Computed values

We ran HSE06 on PdAu2Sn6 (100) in C2/m (5.0 Å film) and found that its density of states within about 0.2 eV of the Fermi level is 0.403 states/eV per atom.
We ran PBEsol on the (11-20) surface of Co4PtNi in P6/mmm (8.0 Å film) and found that its density of states within about 0.2 eV of the Fermi level is 1.111 states/eV per atom, its spin polarisation near the Fermi level is -68.63 % and its largest spin moment on one atom is 1.887 μB.
When the (11-20) surface of VCu2 in P6/mmm (8.3 Å film) is calculated with HSE06, the density of states within about 0.2 eV of the Fermi level is 0.626 states/eV per atom.
We ran r2SCAN on Ru3RhPt2 (11-20) in P3m1 (4.1 Å film) (remark: doubtful) and found that its density of states within about 0.2 eV of the Fermi level is 1.526 states/eV per atom.
When Sc5As4Se in Immm is calculated with r²SCAN+SOC, the density of states within about 0.2 eV of the Fermi level is 0.206 states/eV per atom.
We ran r2SCAN on CrCoP (001) in Pnma (13.1 Å film) (remark: doubtful) and found that its density of states within about 0.2 eV of the Fermi level is 0.764 states/eV per atom, its spin polarisation near the Fermi level is 20.31 % and its largest spin moment on one atom is 3.499 μB.
We ran WC on PtAu in Cmmm and found that its density of states within about 0.2 eV of the Fermi level is 0.587 states/eV per atom and its mean Fermi velocity is 6.793 10⁵ m/s.
We ran r²SCAN+SOC on W2Al (11-20) in P-3m1 (11.1 Å film) and found that its density of states within about 0.2 eV of the Fermi level is 0.528 states/eV per atom.